Calculated properties

MgHfSiO<sub>5</sub> [No. 9] by r2SCAN meta-GGA => average distance from the Hf site to its 6 nearest neighbors 2.078 Å
MgHfF6 [Fm-3m] by r2SCAN meta-GGA (remark: doubtful: two programs disagree under PBEsol) => average distance from the Hf site to its 6 nearest neighbors 1.999 Å